HSE gives Cs$_{2}$KCo$_{3}$Se$_{6}$ (cesium potassium cobalt selenide) (C2/m) (ε$_{biax}$ = -1.2% in the (100) plane) a lowest zone-center optical phonon frequency (negative if imaginary) of 53.71 cm-1. CAM-B3LYP predicts that KCa$_{2}$TaO$_{5}$ (potassium calcium tantalum oxide) (Immm) has a lowest zone-center optical phonon frequency (negative if imaginary) of 94.96 cm-1. WC predicts that cubic HfO2 (Fm-3m) has a lowest zone-center optical phonon frequency (negative if imaginary) of 255.5 cm-1. rVV10 gives Zr$_{3}$TiSe$_{2}$Te$_{6}$ (P2/m) (ε$_{biax}$ = -1% in the (001) plane) a lowest zone-center optical phonon frequency (negative if imaginary) of 33.85 cm-1. HSE gives the Ca-Mg-Ni compound CaMg$_{2}$Ni$_{2}$ (I4/mmm) a lowest zone-center optical phonon frequency (negative if imaginary) of 125.0 cm-1. GGA-PBEsol gives GaAl4N5 (Immm) (at 9 GPa) a lowest zone-center optical phonon frequency (negative if imaginary) of 180.5 cm-1, a lattice thermal conductivity at room temperature, averaged over x, y and z of 38.55 W/m·K and an orientation-averaged phonon thermal conductivity at room temperature for isotopically pure material of 38.83 W/m·K. GGA-PBEsol gives Au$_{2}$SbAsS$_{4}$ (P1) (ε$_{biax}$ = -3% in the (010) plane) a lowest zone-center optical phonon frequency (negative if imaginary) of 40.23 cm-1. rVV10 gives In$_{2}$BiSbS$_{2}$ (Cm) (uniaxial strain ∥ [010]: -1%) a lowest zone-center optical phonon frequency (negative if imaginary) of 40.15 cm-1. GGA-PBEsol predicts that the V-W-Cu-Pt compound VWCuPt (Pmmm) has a lowest zone-center optical phonon frequency (negative if imaginary) of 120.5 cm-1, an electron-phonon coupling strength λ of 1.095 and an average distance an electron travels between collisions at room temperature of 2.525 nm. HSE predicts that SiGe (P3m1) (at 6 GPa) has a lowest zone-center optical phonon frequency (negative if imaginary) of 60.09 cm-1. r²SCAN gives the Ru-Pt compound RuPt$_{5}$ (Cmmm) a lowest zone-center optical phonon frequency (negative if imaginary) of 97.25 cm-1. LDA gives ZrTe$_{2}$ (zirconium telluride) (R$\bar{3}$m) a lowest zone-center optical phonon frequency (negative if imaginary) of 98.08 cm-1. GGA-PBEsol predicts that BaMgAu2 (R-3m) has a lowest zone-center optical phonon frequency (negative if imaginary) of 68.93 cm-1. GGA-PBEsol predicts that the Sr-Pd compound SrPd$_{5}$ (P6/mmm) has a lowest zone-center optical phonon frequency (negative if imaginary) of 63.40 cm-1. GGA-PBEsol predicts that Ruddlesden-Popper Ba$_{2}$ZrO$_{4}$ (at 12 GPa) has a lowest zone-center optical phonon frequency (negative if imaginary) of 101.9 cm-1, a relative permittivity ε$_{r}$ (electronic contribution, averaged over directions) of 4.652, a long-wavelength refractive index n$_{∞}$ averaged over polarisation directions of 2.157 and a Δn (n$_{e}$ − n$_{o}$) of 0.052. GGA-PBEsol gives the Rh-Cu compound Rh$_{2}$Cu$_{3}$ (I4/mmm) (at 4 GPa) a lowest zone-center optical phonon frequency (negative if imaginary) of 101.1 cm-1. HSE predicts that Te (P3$_{1}$21) (+1% [0001] uniaxial strain, lateral dimensions fixed) has a lowest zone-center optical phonon frequency (negative if imaginary) of 81.25 cm-1. MACE-MPA-0 (machine-learned potential) predicts that Sc$_{2}$HfN$_{3}$ (scandium hafnium nitride) (Immm) has a lowest zone-center optical phonon frequency (negative if imaginary) of 165.3 cm-1. MACE-MPA-0 (machine-learned potential) gives MgSc$_{2}$O$_{4}$ (magnesium scandium oxide) (Cmcm) a lowest zone-center optical phonon frequency (negative if imaginary) of -32.34 cm-1. r²SCAN gives Hf$_{3}$NiN (hafnium nickel nitride) (Cmcm) a lowest zone-center optical phonon frequency (negative if imaginary) of 82.59 cm-1. r²SCAN predicts that SnGe$_{4}$ (tin germanide) (R3m) (at 1.5 GPa) has a lowest zone-center optical phonon frequency (negative if imaginary) of 38.86 cm-1. PET-OMat-S (machine-learned potential) predicts that RhB (rhodium boride) (P6$_{3}$/mmc) has a lowest zone-center optical phonon frequency (negative if imaginary) of 198.1 cm-1. HSE predicts that SrAg5 (P6/mmm) (+3% biaxial strain in the (11-20) plane, other dimensions held) has a lowest zone-center optical phonon frequency (negative if imaginary) of 43.13 cm-1. HSE predicts that the Ag-Al compound AgAl$_{7}$ (P4/mmm) has a lowest zone-center optical phonon frequency (negative if imaginary) of 59.81 cm-1.